{"compound": "Cs2Ga2As2O", "space_group": "C2/m", "system": "(110) surface, 3.8 Å film", "method": "HSE06", "surface energy per unit area [J/m2]": 0.23}
{"compound": "Cd2Zn2S3Te", "space_group": "R3m", "system": "(11-20) surface, 6.1 Å film", "method": "PBEsol", "surface energy per unit area [J/m2]": 0.29}
{"compound": "NiAs-type NbS", "space_group": "P63/mmc", "system": "(11-20) surface, 4.9 Å film", "method": "HSE06", "remark": "doubtful: it includes the strain energy of another functional's geometry", "surface energy per unit area [J/m2]": 1.12}
{"compound": "(0 0 1) FePt₂ surface", "space_group": "I4/mmm, No. 139", "system": "11.3 Å slab", "method": "MS-B86bl", "remark": "doubtful: it includes the strain energy of another functional's geometry", "surface energy per unit area [J/m2]": 1.66}
{"compound": "Sc4SbBi3", "space_group": "P2/c", "system": "(110) surface, 10.6 Å film", "method": "HSE06", "remark": "doubtful: it includes the strain energy of another functional's geometry", "surface energy per unit area [J/m2]": 0.78}
{"compound": "(112̄0) FeIr₂Pd surface", "space_group": "R3m, No. 160", "system": "4.0 Å slab", "method": "MACE-MPA-0 (machine-learned potential)", "surface energy per unit area [J/m2]": 2.38}
{"compound": "La6GeTe5", "space_group": "C2/m", "system": "(010) surface, 20.2 Å film", "method": "r2SCAN", "surface energy per unit area [J/m2]": 0.68}
{"compound": "(1 1 1) Pd₂Si surface", "space_group": "Fm3̄m, No. 225", "system": "13.1 Å slab", "method": "PET-OMat-S (machine-learned potential)", "surface energy per unit area [J/m2]": 1.00}
{"compound": "(0001) Sc₄Pd₂Ag surface", "space_group": "R3̄m, No. 166", "system": "22.2 Å slab", "method": "r2SCAN", "surface energy per unit area [J/m2]": 1.08}
{"compound": "(1 0 0) EuGa₄ surface", "space_group": "I4/mmm, No. 139", "system": "8.6 Å slab", "method": "HSE06", "remark": "doubtful: it includes the strain energy of another functional's geometry", "surface energy per unit area [J/m2]": 0.70}
{"compound": "(1 0 0) CoNi₂Al₄ surface", "space_group": "C2/m, No. 12", "system": "8.8 Å slab", "method": "PBEsol", "surface energy per unit area [J/m2]": 1.68}
{"compound": "(1 1 0) Ta₄VMo surface", "space_group": "P4/mmm, No. 123", "system": "9.0 Å slab", "method": "r2SCAN+SOC", "remark": "doubtful: it includes the strain energy of another functional's geometry", "surface energy per unit area [J/m2]": 2.65}